Calculated properties

formula	space group	case	method	remark	result
monoclinic Bi1 Lu1 O3	Cc	germanium dopant on a bismuth site (Ge_Bi) (3-fold site), on 1 of 8 sublattice sites	HSE	doubtful: it includes the strain energy of another functional's geometry	substitution energy E_sub 0.9 eV
In6NP5	Pmm2	neutral N interstitial, 24-atom cell	GGA-PBEsol	doubtful: the moment doesn't fit the electron count, so bands are partly filled on this k-mesh	net magnetic moment of the simulation cell (spin only) 1.111 μ_B; highest spin magnetic moment among all atomic sites 0.220 μ_B